Compound  Case  Theory  net Bader charge of the adsorbate [e]  ΔΦ [eV]
SiMe3(OH) adsorbed on Ru(0001), with a quarter layer of O in hcp hollows (2×2)  intact molecule, surface coverage 0.99 nm^-2  r2SCAN+rVV10  0.07  -0.99